DFT results

DD-r2SCAN predicts that a N-for-C substitution adjacent to the C vacancy in 4H-SiC (most stable geometry for each charge state) (remark: its two charges lie on unlike sites or axes; not checked against measurements) has a charge-state transition level (+/0) referenced to the VBM of 1.85 eV, a pressure dependence of the (+1/0) level above EV, d(ET − EV)/dP of 13 meV/GPa and a d[EC − ε(+1/0)]/dP of -10 meV/GPa.
r2SCAN+rVV10 + SOC predicts that Re_Mo–H_ad defect pair in a free-standing trigonal-prismatic (2H) MoTe₂ monolayer (remark: the same atoms are lower as another defect; such values missed their lab check) has a charge-state transition level (0/-) referenced to the VBM of 0.99 eV, a charge-state transition level (0/-) under the CBM of 0.05 eV and a (0/-1) transition level referenced to vacuum of -3.95 eV.
Experiment gives Ga2O3 (β, C2/m) a defect level above the valence band of 0.165 eV (film, for N, acceptor). DD-RSH-CAM gives N on O's site in alpha-Ga2O3 (space group R-3c) (remark: the host's gap may be too wide; this method missed its lab check) a charge-state transition level (0/-) referenced to the VBM of 3.26 eV and a charge-state transition level (0/-) under the CBM of 2.64 eV.
HSE06 predicts that the Fe interstitial in monoclinic ZrO₂ (space group P2₁/c) (remark: a lower state may be missing; less sure for a partly filled d or f shell; the host's gap may be too narrow; this method missed its lab check) has a charge-state transition level (+/0) referenced to the VBM of 4.49 eV, a charge-state transition level (+/0) under the CBM of 0.77 eV, a charge-state transition level (0/-) referenced to the VBM of 4.89 eV and a charge-state transition level (0/-) under the CBM of 0.38 eV.
G0W0 from r2SCAN + r2SCAN relaxation energies gives a Pb-for-Si substitution in orthorhombic Si₂ON₂ (space group Cmc2₁) (remark: spin-orbit coupling matters here, and is left out; a charge may not be stable; an unsure finite-size correction; the carriers may be the host's own; the host's gap may be too narrow; not converged with the cell's size; not checked against measurements) a charge-state transition level (2-/4-) referenced to the VBM of 7.17 eV.
PBEsol on r2SCAN geometries predicts that an extra Mo atom in porous organosilicate dielectric (SiCOH) with 2 CH3 : 3 Si (averaged over the lowest-energy site in each cell) (remark: not checked against measurements; the glass is a bond-switching model) has a charge-state transition level (2+/+) referenced to the VBM of 1.13 eV and a charge-state transition level (+/0) referenced to the VBM of 3.38 eV.
HSE06 gives a Zn substitutional adjacent to the Fe interstitial in diamond cubic Si (space group Fd3̄m) (μ_tot(q = 0) = 4 μB, μ_tot(q = -1) = 3 μB) a charge-state transition level (0/-) referenced to the VBM of 0.78 eV and a charge-state transition level (0/-) under the CBM of 0.36 eV.
G0W0 from r2SCAN + r2SCAN relaxation energies gives a Nb-for-Zr substitution in rhombohedral Pb₂ZrTiO₆ (space group R3m) (remark: less sure for a partly filled d or f shell; a charge may not be stable; the host's gap is unsure; not converged with the cell's size; not checked against measurements) a charge-state transition level (+/0) referenced to the VBM of 3.80 eV.
dielectric-dependent range-separated hybrid r2SCAN predicts that silicon atom replacing indium in a free-standing InSe monolayer (remark: a shallow level, mostly set by the cell's size; depends on the cell's size; such values missed their lab check) has a charge-state transition level (+/0) referenced to the VBM of 2.41 eV, a charge-state transition level (+/0) under the CBM of 0.77 eV and a (+1/0) transition level referenced to vacuum of -4.54 eV.
HSE06 gives N on O's site in amorphous Ga-Zn oxide (Ga:Zn = 1:2) (at an O site originally bonded to Ga at 1.85 Å, Zn at 1.97 Å, Zn at 2.02 Å, Zn at 2.12 Å) (remark: a learned potential made the glass; not checked against measurements, and a related check on crystals missed; one site in one model) a charge-state transition level (+/-) referenced to the VBM of 1.60 eV.
HSE06 predicts that the O-site N dopant in amorphous InGaZnO (In/Ga/Zn = 1/2/1) (on a threefold-coordinated O site with Ga neighbors at 1.82, 1.85 and 2.09 Å in the pristine host) (remark: a learned potential made the glass; not checked against measurements, and a related check on crystals missed; one site in one model; includes a lasting rearrangement of the glass) has a charge-state transition level (+/-) referenced to the VBM of 2.01 eV.
dielectric-dependent range-separated hybrid r2SCAN gives the in-layer Hf interstitial defect in free-standing ML 1T-HfSe₂ (remark: such values missed their lab check) a charge-state transition level (2+/+) referenced to the VBM of 1.15 eV, a charge-state transition level (2+/+) under the CBM of 0.91 eV and a (+2/+1) transition level referenced to vacuum of -5.34 eV.